Computed values

r²SCAN+D3(BJ) predicts that Sb2S3 (antimony(III) sulfide) in P2_1/c ((010) in-plane biaxial strain of -0.8%) has a ΔE vs. the undeformed cell of 0.731 meV/atom and a mean in-plane stress σ_∥ (positive = tensile) of -0.563 GPa.
SevenNet-l3i5 (machine-learned potential) gives ordered Al0.5Sc0.5N in C2/m ((100) in-plane biaxial strain of +3%) a ΔE vs. the undeformed cell of 25.25 meV/atom and a mean in-plane stress σ_∥ (positive = tensile) of 12.40 GPa.